First-principles data

Q: What does PBEsol ΔSCF on r²SCAN+rVV10 geometries give for a surface Ir atom (bonded to 9 Ir, and to O of the adsorbate; 0.1 Å above the adsorbate-free surface's top heavy atom) beside intact adsorbed SiMe3(OH) on clean (111) surface of iridium (coverage 0.98 per nm²) (remark: its lab check passed, but had no case like this)?
A: The core-level Ir 4f7/2 binding energy (from the Fermi level, calibrated to one measured line) is 60.65 eV and the core-level Ir 4f7/2 binding-energy shift (relative to the substrate's own line) is -0.16 eV.